Calculated properties

At the r²SCAN level, Ag₄PoSe in Amm2 shows a states at the Fermi level per eV per atom of its element (Ag 4d) of 0.004, a states at the Fermi level per eV per atom of its element (Po 6p) of 0.030 and a states at the Fermi level per eV per atom of its element (Se 4p) of 0.027.

At the r²SCAN level, ordered SrGe₀.₅Si₀.₅ in Amm2 shows a states at the Fermi level per eV per atom of its element (Sr 4d) of 0.31, a states at the Fermi level per eV per atom of its element (Ge 4s) of 0.025, a states at the Fermi level per eV per atom of its element (Ge 4p) of 0.14 and a states at the Fermi level per eV per atom of its element (Si 3p) of 0.14.

At the r²SCAN level, ScCr₂Ga₄ in I4/mmm shows a states at the Fermi level per eV per atom of its element (Sc 3d) of 0.69, a states at the Fermi level per eV per atom of its element (Cr 3d) of 0.37, a states at the Fermi level per eV per atom of its element (Ga 4s) of 0.043 and a states at the Fermi level per eV per atom of its element (Ga 4p) of 0.14.

At the r²SCAN level, dichromium carbide in Pnnm shows a states at the Fermi level per eV per atom of its element (Cr 3d) of 0.39 and a states at the Fermi level per eV per atom of its element (C 2p) of 0.059.